Simulation summary

PBEsol ΔSCF on HSE06 geometries run on Si3N4/Si(001) interface, Si atom (bonded to 4 N at 1.68 to 1.79 Å; 2.3 Å from the defect's centre; 1.0 Å into the amorphous Si3N4 from the interface) at interstitial H (charge +1; 0.4 Å into the Si from the interface) in a stack (remark: atoms' shifts narrowly missed their lab check; one small model of the interface; the frozen core made Si's shifts 12% too large in test molecules) finished: E_B(Si 2p, with defect) − E_B(Si 2p, same atom without defect) = 0.72 eV, Si 2p core-level shift in the initial-state approximation, with respect to the same atom in the absence of the defect = 0.71 eV, screening part of the defect-induced Si 2p core-level shift (same atom, with vs. without the defect) = 0.01 eV
hybrid DFT (HSE06) run on bixbyite indium sesquioxide, Sn_In–Zn_In center, charge +1, spin 1/2, on the In site with 6 O at a mean 2.19 Å and the In site with 6 O at a mean 2.19 Å, about C1 symmetry, nucleus: O with 3 In at 2.17 to 2.27 Å, with the most spin (remark: a lower, rearranged state exists) finished: ¹⁷O A_iso = -47.3 MHz, anisotropic part b of the ¹⁷O hyperfine interaction (A∥ = a_iso + 2b) = -122 MHz, e²qQ/h for ¹⁷O = -13.0 MHz, asymmetry parameter of the electric-field-gradient (EFG) tensor = 0.06, atomic spin population (Voronoi partitioning) = 0.819 electrons, integrated s spin density inside the atomic PAW sphere = 0.012 electrons
DD-RSH-CAM run on CdI2-type hafnium disulphide, Pb_Hf finished: nearest-neighbour Pb–S distance, charge state 0 = 2.62 Å, off-centre displacement of the Pb atom at charge 0 = 0.00 Å, nearest-neighbour Pb–S distance, charge state -1 = 2.69 Å, off-centre displacement of the Pb atom at charge -1 = 0.02 Å, nearest-neighbour Pb–S distance, charge state -2 = 2.75 Å, off-centre displacement of the Pb atom at charge -2 = 0.02 Å
PBEsol ΔSCF on r2SCAN+rVV10 geometries run on bare m-HfO2(-111) surface, surface Hf atom (bonded to 5 O, and to Cl of the adsorbate; 0.7 Å below the adsorbate-free surface's top heavy atom) beside the adsorbed product of the step SiCl3* → SiCl2* + Cl* (earlier: Si2Cl6 dissociates at its bond to SiCl3; SiCl3 = trichlorosilyl), adsorption density 0.76 nm⁻² (remark: its lab check passed, but had no case like this; the product may have lower forms; less sure for a transition metal in a compound) finished: Hf 4f7/2 binding energy shift relative to the substrate peak = -0.14 eV
DFT (r2SCAN) run on HfZrO4 [Pc], Ta on Hf's site next to a vacancy of Zr, polar orthorhombic phase, Hf and Zr in alternate (001) planes, charge -1 (remark: such values missed their lab check) finished: O 1s initial-state CLS (binding-energy scale, perfect-crystal reference) of one atom at a distance of 4.8 Å from the defect centre = -0.07 eV
r2SCAN+rVV10 on rescaled rev-vdW-DF2 geometries run on near-surface diffusion of atomic N into the Cu(100) slab, initial state: most stable surface site, final state: most stable subsurface site down to 2.15 Å, moving atom: the most weakly adsorbed of 3 N per cell (5.1 nm⁻²), others remain adsorbed (remark: not checked against measurements; metastable, as a structure with two adatoms bonded lies lower) finished: overall activation barrier E_a (not ZPE-corrected) = 1.48 eV
HSE06-D3(BJ)//r2SCAN+rVV10 run on H-passivated Ge(100)-(2×1), each dimer atom bonded to one H, reaction Ge-H* + Zr(NMe2)4 → Ge-Zr(NMe2)3* + HNMe2 (ligand exchange on a hydrogen-ended surface), 1.28 nm² surface cell (remark: not checked against measurements) finished: binding energy before reaction (negative if bound) = -0.88 eV, E(separated products) − E(separated reactants) = -0.81 eV, reaction energy ΔE, separated reactants → adsorbed products (before desorption) = -1.23 eV, energy required to desorb the gaseous product = 0.42 eV
PBEsol on HSE06 geometries run on alpha-Al2O3 [R-3c], Pt on Al's site, charge +2, spin 1/2, about C1 symmetry, nucleus: O with 3 Al at 1.87 to 2.02 Å and 1 Pt at 1.96 Å, 1.96 Å from the atom with the most spin, mean of 2 alike finished: ¹⁷O A_iso = -3.00 MHz, anisotropic part b of the ¹⁷O hyperfine interaction (A∥ = a_iso + 2b) = -8.84 MHz, e²qQ/h for ¹⁷O = -6.47 MHz, atomic spin population (Voronoi partitioning) = 0.052 electrons
r2SCAN + Landauer transport run on Ta impurity at the bcc W Σ5 (310)[001] symmetric tilt GB, on W sites, solute coverage 6.3 atoms/nm² (remark: this method missed its lab check on pure metals' clean boundaries; may not be converged) finished: Δγ_GB (specific resistance change from the clean GB) = 0.28 fΩ m², specific resistance = 1.41 fΩ m², average reflection probability R = 55.1 %, area-normalized Landauer conductance = 0.3906 ×10¹⁵ S/m²
PBEsol on HSE06 geometries run on monoclinic ZrO2 [P21/c], Ga on Zr's site, charge +2, spin 3/2, about C1 symmetry, nucleus: Zr with 7 O at 2.02 to 2.29 Å, 2.29 Å from the atom with the most spin (remark: a lower, rearranged state exists; the isotropic part lacks core polarization) finished: ⁹¹Zr anisotropic hyperfine coupling constant b (A∥ = a + 2b) = -0.28 MHz
ωB97X-D3(BJ) run on product adduct in the gas-phase ligand-exchange reaction of Ir(CH3)3F3 with Al(CH3)3 to give Ir(CH3)4F2 and Al(CH3)2F, spin doublet finished: d(Ir–F) for the bond broken by the reaction = 2.19 Å, Mayer bond order for the iridium–fluorine bond that undergoes cleavage in the reaction = 0.21, d(Al–C) for the bond broken by the reaction = 3.72 Å, Mayer bond order for the aluminum–carbon bond that undergoes cleavage in the reaction = 0.00, d(Ir–C) for the bond formed by the reaction = 2.09 Å, Mayer bond order (MBO) of the Ir–C bond created during the reaction = 0.95
LC-ωPBE-D3(BJ)/SMD//B3LYP-D4 run on two-HF cleavage of the Si–C bond of Si(OH)F2–CH2SiH3 in aqueous solution, a cluster model of either SiC or SiCO, microsolvated by 3 additional H2O, c(preassociated etchant) = 1 mol/L, associative path (remark: this method missed its lab check; the change with temperature is unreliable; B3LYP-D4 and ωB97M-V disagree, so the saddle may be misplaced) finished: log10 of the Eyring rate constant per bond (s⁻¹) at 80 °C and 1 M preassociated etchant = -9.7